{"formula": "chlorinated monoclinic HfO2(-111), with 9.2 Cl per nm²", "case": "reaction Hf(OCH3)* + Cl* + CH3OH(g) → Hf(OCH3)2* + HCl(g) at a top Hf atom (originally bonded to 4 O and 3 Cl), 1.31 nm² cell", "xc": "HSE06-D3(BJ)//r2SCAN+rVV10", "remark": "not checked against measurements; includes the strain of a crowded layer; may include a rearrangement of the surface", "reaction energy of the ligand's uptake [eV]": -0.21}
{"formula": "fluorinated α-Al2O3 (0001) surface with an F coverage of 10.2 nm⁻²", "case": "reaction Al* + pyridine(g) → Al(py)* (py = pyridine) at a top Al atom (originally bonded to 3 F and 3 O), in a rebuilt form of the surface, 1.37 nm² cell", "xc": "HSE06-D3(BJ)//r2SCAN+rVV10", "remark": "not checked against measurements; a state may be metastable; the starting site has a lower form; the surface has many rebuilt forms, and lower ones may exist", "reaction energy of the ligand's uptake [eV]": -2.45}